Calculations on BiNiPtO₆ (P4₂nm) with r2SCAN+U yield a bulk modulus B of 179 GPa. With r2SCAN meta-GGA, we obtain for Na₃Cd₂IrO₆ (C2/m) a bulk modulus B of 93 GPa. Calculations on CaMg₂In₈ (C2/m) with r2SCAN meta-GGA yield a bulk modulus B of 43 GPa. With r2SCAN+rVV10, we obtain for C₇H₁₁NO₅ (P1̄) a bulk modulus B of 19 GPa. Calculations on Hf₃Cu₂Al₇ (R3̄m) with r2SCAN meta-GGA yield a bulk modulus B of 130 GPa. With r2SCAN meta-GGA, we obtain for rubidium tetracyanoplatinate(II) (Imma) a bulk modulus B of 19 GPa. Calculations on Li₄TaO₄ (I4/m) with r2SCAN meta-GGA yield a bulk modulus B of 83 GPa. With r2SCAN meta-GGA, we obtain for Y₅Zr₄Co₄ (I4/m) a bulk modulus B of 72 GPa.